Calculated properties

| formula | system | functional | remark | result |
|---|---|---|---|---|
| α-cristobalite SiO2(101) with 4.9 single silanols per nm² | C atom (in C13H17Hf; bonded to 3 H and Hf) of the adsorbed product of the step O-H* + Hf(MeCp)2Me(OMe) → O-Hf(MeCp)2Me* + MeOH, coverage 0.61 per nm² | HSE06 ΔSCF on r2SCAN+rVV10 geometries | not checked against measurements; the product may have lower forms | core-level C 1s binding-energy shift (relative to C bonded to 3 H and Hf in gaseous Hf(MeCp)2Me(OMe)) 0.61 eV |
| clean (100) surface of silicon with p(2×2) ordering of buckled dimers | C atom (bonded to H, 2 C and Co; one of 4 alike) of intact adsorbed CoCp(CO)2, 0.85 nm⁻² coverage | r2SCAN ΔSCF on r2SCAN+rVV10 geometries | not checked against measurements; partly dissociated, with a bond stretched by over 18%; less sure, as electrons probably drifted into a level that the hole pulls down | core-level C 1s binding-energy shift (relative to C bonded to H, 2 C and Co in gaseous CoCp(CO)2) -1.25 eV; final-state (screening) part of the C 1s shift (relative to C bonded to H, 2 C and Co in gaseous CoCp(CO)2) -2.24 eV |
| amorphous Si3N4 surface with 4.3 NH2 and 4.3 NH groups per nm² | C atom (bonded to 3 H and N; one of 8 alike) of intact adsorbed Mo(NMe2)4, 0.86 nm⁻² coverage | r2SCAN ΔSCF on r2SCAN+rVV10 geometries | not checked against measurements; one small patch, and a learned potential made the glass; the surface is metastable, as it has a lower form; partly dissociated, with a bond stretched by over 18%; a bond of the surface opens | core-level C 1s binding-energy shift (relative to C bonded to 3 H and N in gaseous Mo(NMe2)4) -0.61 eV; initial-state part of the C 1s shift (relative to C bonded to 3 H and N in gaseous Mo(NMe2)4) 0.38 eV; final-state (screening) part of the C 1s shift (relative to C bonded to 3 H and N in gaseous Mo(NMe2)4) -0.99 eV |
| hydroxylated monoclinic HfO2(-111), with 2.3 terminal OH and 2.3 bridging OH per nm² | C atom (in C12H14Hf; bonded to 3 C and Hf; C-C 1.41 to 1.49 Å, C-Hf 2.62 Å) of the adsorbed product of the step O-H* + O-Hf(MeCp)2(OMe)* → (O)2Hf(MeCp)2* + MeOH (earlier: Hf(MeCp)2Me(OMe) binds at O-H and loses Me as CH4), coverage 0.76 per nm² | PBEsol ΔSCF on r2SCAN+rVV10 geometries | not checked against measurements; the product may have lower forms | core-level C 1s binding-energy shift (relative to C bonded to 3 C and Hf in gaseous Hf(MeCp)2Me(OMe)) -0.20 eV |
| bare Ru(0001) | C atom (bonded to 3 H and N; C-N 1.44 Å; one of 4 alike) of intact adsorbed Sn(NMe2)4, coverage 0.99 per nm² | PBEsol ΔSCF on r2SCAN+rVV10 geometries | not checked against measurements; partly dissociated, with a bond stretched by over 18%; at best metastable, as a reacted form is lower | C 1s binding energy shift with respect to C bound to 3 H and one N in gas-phase TDMASn after adding the work function of the adsorbate-free surface -1.06 eV |
| bare amorphous InGaZnO4 | C atom (bonded to O and Co, and to O of the surface) of intact adsorbed CoCp(CO)2, coverage 0.86 per nm² | PBEsol ΔSCF on r2SCAN+rVV10 geometries | not checked against measurements; one small patch, and a learned potential made the glass; a bond of the surface opens; less sure, as electrons probably drifted into a level that the hole pulls down | core-level C 1s binding-energy shift (relative to C bonded to O and Co in gaseous CoCp(CO)2) 0.34 eV |
| OH-terminated m-ZrO2(-111) (4.5 bridging OH nm⁻²) | C atom (in C6H6N; bonded to N and 2 C) of the adsorbed product of the step OH* + aniline → NHPh* + H2O, 0.75 nm⁻² coverage | HSE06 ΔSCF on r2SCAN+rVV10 geometries | not checked against measurements; the product may have lower forms | ΔE_B(C 1s) relative to C bound to N and 2 C in aniline(g) -1.32 eV |
| Mo(110), with half a layer of O in threefold hollows (2×1) | C atom (in C5MoO5; bonded to O and Mo, and to Mo of the surface) of reacted Mo(CO)6 (split into C5MoO5 (on Mo and O) and CO (on Mo)), coverage 0.89 per nm² | RPBE ΔSCF on r2SCAN+rVV10 geometries | not checked against measurements; other products may be lower | chemical shift ΔE_b of the C 1s photoelectron line after adding the work function of the surface without adsorbates, taking C attached to O and Mo in gas-phase Mo hexacarbonyl as zero -2.62 eV |
| pristine Ir(111) | C atom (in CH3; bonded to 3 H, and to 2 Ir of the surface) of reacted BMe3 (split into C2H6B (on Ir) and CH3 (on Ir)), 0.98 nm⁻² coverage | PBEsol ΔSCF on r2SCAN+rVV10 geometries | not checked against measurements; other products may be lower | core-level C 1s binding-energy shift (relative to C bonded to 3 H and B in gaseous BMe3, after adding the adsorbate-free surface's work function) -0.21 eV |
| a-Al2O3 (7.2 F/nm²) | C atom (bonded to O and Co; C-O 1.15 Å, C-Co 1.73 Å) of intact adsorbed CoCp(CO)2, 0.90 nm⁻² coverage | PBEsol ΔSCF on r2SCAN+rVV10 geometries | not checked against measurements; one small patch, and a learned potential made the glass; the surface is metastable, as it has a lower form; a bond of the surface opens | core-level C 1s binding-energy shift (relative to C bonded to O and Co in gaseous CoCp(CO)2) 0.60 eV |